DFT results

When wurtzite GaSb [P63mc] (+2.4% uniaxial strain along [11-20]) is calculated with PBE+D3, the volume per atom is 30 Å^3/atom.